{"formula": "AuAg3", "sg": "Pmmn", "case": "+2.4% uniaxial strain along [010]", "xc": "revPBE+D3(BJ)", "N(E) within ~0.2 eV of EF [states/eV per atom]": 0.233}
{"formula": "niobium selenide NbSe2", "case": "nanosheet, -1.2% equibiaxial in-plane strain", "xc": "GFN1-xTB (tight binding)", "N(E) within ~0.2 eV of EF [states/eV per atom]": 1.632, "strain energy Es [meV atom⁻¹]": 1.601, "mean in-plane 2D stress (positive = tensile) [N/m]": -0.484}
{"formula": "hexagonal Be3InPBi2", "sg": "P-6m2", "xc": "GGA-PBE", "N(E) within ~0.2 eV of EF [states/eV per atom]": 0.361}
{"formula": "tetragonal V3C2F", "sg": "P-4m2", "case": "fixed Ti3C2F cell", "xc": "GGA-PBE", "N(E) within ~0.2 eV of EF [states/eV per atom]": 0.945, "spin polarisation of the electronic states near the Fermi level [%]": 49.65, "maximum spin magnetic moment on a single atom [μ_B]": 0.911}
{"formula": "monoclinic TiNiGeSi", "sg": "Pm", "xc": "LDA", "N(E) within ~0.2 eV of EF [states/eV per atom]": 0.603}
{"formula": "Hf2NbO6", "sg": "P-3m1", "case": "+1.5% uniaxial strain along [1-100]", "xc": "RPBE", "N(E) within ~0.2 eV of EF [states/eV per atom]": 0.688}
{"formula": "rhombohedral Ti5CN4", "sg": "R-3m", "xc": "GGA-PBE", "N(E) within ~0.2 eV of EF [states/eV per atom]": 0.382}
{"formula": "orthorhombic manganese iron germanide Mn5FeGe2", "sg": "Amm2", "xc": "LDA (VWN)", "N(E) within ~0.2 eV of EF [states/eV per atom]": 1.306, "spin polarisation of the electronic states near the Fermi level [%]": 2.09, "maximum spin magnetic moment on a single atom [μ_B]": 2.593}